Simulation summary

Crystal, Symmetry, System, Functional, Remark, Result
orthorhombic ruthenium diboride(100) slab, -, slab thickness = 5.7 Å, rVV10, -, average DOS within approximately ±0.2 eV of the Fermi level 0.367 states/eV per atom
alpha-tantalum hemicarbide(10-10) slab, "P-3m1, no. 164", slab thickness = 10.7 Å, GGA-PBE, doubtful: it includes the strain energy of another functional's geometry, surface energy per unit area 3.79 J/m2